{"compound": "Y4Rh3Pt9", "space_group": "Pm-3n", "method": "r2SCAN meta-GGA", "magnetic moment [μB/atom]": 0.00}
{"compound": "triclinic ordered BSe0.5S0.5", "space_group": "P-1, No. 2", "method": "HSE06 hybrid DFT", "magnetic moment [μB/atom]": 0.00}
{"compound": "rhombohedral Mg18GeSe6S13", "space_group": "R-3, No. 148", "method": "evGW0 from r²SCAN", "least direct gap by evGW0 [eV]": 3.97}
{"compound": "rhombohedral InGaSe3", "space_group": "R3m, No. 160", "system": "(11-20) slab", "method": "r²SCAN+rVV10", "surface energy [J/m2]": 0.52}
{"compound": "orthorhombic RbAgHfTe3", "space_group": "Cmcm, No. 63", "method": "r²SCAN+rVV10", "theoretical least direct gap [eV]": 0.06}
{"compound": "orthorhombic Au2SiTe3", "space_group": "Cmc21, No. 36", "system": "(100) slab", "method": "r2SCAN meta-GGA", "ionization potential [eV]": 5.37}
{"compound": "monoclinic NdTaO4", "space_group": "P21/c, No. 14", "method": "HSE06 hybrid DFT", "remark": "4f levels left out", "theoretical band gap [eV]": 5.33}
{"compound": "monoclinic TlScSiS4", "space_group": "P21, No. 4", "method": "r2SCAN meta-GGA", "density [g/cm³]": 4.11, "energy above competing phases [meV/atom]": 27, "cohesive energy [eV/atom]": 4.46}
{"compound": "rhombohedral HfTaB4", "space_group": "R3m, No. 160", "method": "r2SCAN meta-GGA", "density [g/cm³]": 11.48, "energy above competing phases [meV/atom]": 26, "cohesive energy [eV/atom]": 7.39, "states at Fermi level [per eV per atom]": 0.17}
{"compound": "tetragonal MnCo2", "space_group": "I4/mmm, No. 139", "system": "(102) slab", "method": "r2SCAN meta-GGA", "work function [eV]": 4.26}
{"compound": "trigonal Cu5O3", "space_group": "P-3m1, No. 164", "method": "r2SCAN meta-GGA", "largest atomic moment [μB]": 0.17, "magnetisation [T]": 0.11, "size of the spin polarisation at Fermi level [%]": 92, "lead of parallel spins over the best other order [meV per magnetic atom]": 7}
{"compound": "tetragonal SrO2", "space_group": "I4/mmm, No. 139", "system": "(001) slab", "method": "r²SCAN+rVV10", "surface energy [J/m2]": 0.47}